- CrPN3 in Amm2: HSE06 calculated band-gap energy 0.71 eV